rev-vdW-DF2 predicts that Ti₂TaMoS₈ (#44) has a cell length a of 3.286 angstrom, a b of 24.14 angstrom, a lattice parameter c of 5.694 angstrom, a D_calc of 4.626 g/cc, an average nearest-neighbour interatomic distance of 2.420 angstrom and an average nearest-neighbor distance around Ti (CN = 6) of 2.428 angstrom.
HSEsol gives the (100) facet of Mg₂CuInS₄ (#121) (11.2 Å film) an EA of 3.5 eV.
PET-OMAD-S (machine-learned potential) gives ordered Ba₀.₇₅Sr₀.₂₅ (#187) an E_form of 0.0 eV atom⁻¹.
HSE06 hybrid DFT gives MgMnIn4S8 (R3m) a maximum atom-resolved spin moment of 4.461 Bohr magnetons.
PBEsol+DMFT predicts that silicon incorporated on the gallium sublattice (Si(Ga)) in Hf₂TiGa₂ (#127) (1 in 12) has a maximum long-time d-shell magnetic moment in the paramagnetic phase of 0.611 Bohr magnetons and a max. d-shell μ_inst of 1.693 Bohr magnetons.
r2SCAN meta-GGA gives selenium incorporated on the phosphorus sublattice (Se(P)) (site 4 of 8) in TlP₅ (#26) (1 in 20) an energy of substitution of 0.2 eV.
BLYP gives the (010) facet of RbH₂OF (#62) (6.2 Å film) (remark: doubtful: it includes the strain energy of another functional's geometry) a specific surface energy of 0.2 J/m2.
vdW-DF-C09 gives a neutral vacancy on the tantalum sublattice (V(Ta)) in SrTa₃O₆ (#160) (50-atom cell, from the pure elements) (remark: doubtful: it includes the strain energy of another functional's geometry) a formation energy E_f of 0.4 eV.
SOGGA predicts that bismuth incorporated on the tin sublattice (Bi(Sn)) in Ni₆SnSe₂ (#8) (1 in 4) has a density of states N(E) averaged over approximately E_F ± 0.4 eV of 0.762 states/eV per atom.
PET-OMat-S (machine-learned potential) predicts that Cu₂InAlSe₄ (#121) has a min. optical phonon freq. at Γ (imag. as negative) of 54.03 cm^-1.
HSE06 hybrid DFT gives ZrV2Ga4 (I4/mmm) a c33 of 284.7 GPa, a c44 of 82.07 GPa, a Poisson's ratio ν_H in the Hill approximation of 0.232, an aggregate compressional wave velocity V_P of 6.119 km s⁻¹, a polycrystalline shear wave velocity of 3.615 km s⁻¹ and an elastic Debye temperature θ_D of 481.1 K.
MACE-MPA-0+D3(BJ) (machine-learned potential) gives a two-dimensional crystal of InAlS₃ (#12) (1 layer) an energy of cleavage of 0.3 J/m2.
HISS predicts that the (101) facet of tetragonal scheelite BiVO₄ (9.3 Å film) has a calculated VBM–CBM gap of 4.4 eV.
r2SCAN meta-GGA gives AlB₂PAs₂ (#44) a cell length a of 3.519 angstrom, a b of 10.56 angstrom and a lattice parameter c of 5.097 angstrom.
BEEF-vdW gives a neutral molybdenum-on-tellurium antisite (Mo(Te)) (site 1 of 3) in MoSTe (#156) (36-atom cell, from the pure elements) (remark: doubtful: it includes the strain energy of another functional's geometry) a formation energy E_f of 3.4 eV.
r2SCAN meta-GGA predicts that a film with its surfaces parallel to the (110) planes of MgZrZn₂ (about 12 Å thick, with Ag for the outermost Mg) has a work function φ of 4.4 eV.
GGA-PBEsol gives cadmium incorporated on the zinc sublattice (Cd(Zn)) in Cu₂ZnSnO₄ (#12) (1 in 4) an energy of substitution of 0.8 eV.
HISS gives a neutral vacancy on the barium sublattice (V(Ba)) in Ba₂CaCr₂O₆ (#139) (44-atom cell) (remark: doubtful) a calculated max. energy gap near E_F of 0.841 eV.
r2SCAN meta-GGA predicts that a neutral sodium-on-bismuth antisite (Na(Bi)) in Na₂AcBiSe₄ (#10) (32-atom cell) has a maximum atom-resolved spin moment of 0.000 Bohr magnetons.
GGA-PBEsol predicts that a neutral vacancy on the gallium sublattice (V(Ga)) (site 2 of 2) in ordered In₀.₅Ga₀.₅N (#9) (32-atom cell) has a calculated electronic gap between occupied and empty levels of 0.000 eV.
GGA-PBEsol gives MgNbCo₂ (#225) a total magnetic moment per atom of 0.2 μB/atom.
DFT-LDA predicts that the (101) surface of Ca5Ag4Zn (P4/mmm) (10.7 Å film) has a work function φ of 3.3 eV.
r2SCAN meta-GGA predicts that a neutral vacancy on the copper sublattice (V(Cu)) (6-fold site) in LaNiCu₂ (#160) (32-atom cell) has a density of states N(E) averaged over approximately E_F ± 0.4 eV of 0.583 states/eV per atom.
HSE06 hybrid DFT gives palladium incorporated on the nickel sublattice (Pd(Ni)) in CoFeNiO₄ (#74) (1 in 4) (remark: doubtful) a net magnetic moment of the simulation cell (spin only) of 12 Bohr magnetons and a maximum atom-resolved spin moment of 4.044 Bohr magnetons.
OFR2 gives the (101̄0) facet of Y₂Pt₄InAl (#164) (11.5 Å film) a work function φ of 3.7 eV.
vdW-DF-C09 gives Nb₃S (#5) a density of states N(E) averaged over approximately E_F ± 0.4 eV of 0.649 states/eV per atom.
HSE06 hybrid DFT gives the (110) facet of LaYAl₂ (#123) (5.2 Å film) (remark: doubtful: it includes the strain energy of another functional's geometry) a specific surface energy of 1.0 J/m2.
r2SCAN meta-GGA predicts that In₃Ga₂Al₃P₈ (#6) has a cell length a of 6.889 angstrom, a b of 3.980 angstrom and a lattice parameter c of 13.24 angstrom.
GGA-PBEsol gives a neutral vacancy on the zinc sublattice (V(Zn)) in YRhZn₄ (#216) (24-atom cell) a calculated max. energy gap near E_F of 0.334 eV and a calculated electronic gap between occupied and empty levels of 0.000 eV.
r2SCAN+SOC predicts that the (001) facet of Cs₂HgBr (#63) (5.2 Å film) (remark: doubtful: it includes the strain energy of another functional's geometry) has a specific surface energy of 0.2 J/m2.
HSEsol gives Sb substituting for Te in MgZn3Se3Te (P3m1) (1 in 4) a calculated electronic gap between occupied and empty levels of 0.000 eV.
r2SCAN meta-GGA predicts that the (010) facet of Pt₃Pd₂Ga (#12) (8.4 Å film) has a work function φ of 5.0 eV.